Calculated properties

A surface Mo atom (bonded to H and 10 Mo; level with the adsorbate-free surface's top heavy atom; one of 2 alike) beside reacted Mo(C6H6)2 (split into C12H11Mo (on Mo) and H (on Mo)) on adsorbate-free Mo(110) (coverage 0.89 per nm²) was studied in PBEsol ΔSCF on r²SCAN+rVV10 geometries (remark: its lab check passed, but had no case like this; other products may be lower), where its Mo 3d5/2 core-level binding energy relative to EF (calibrated against one experimental peak) equals 227.70 eV and its Mo 3d5/2 BE shift from the substrate signal equals -0.19 eV.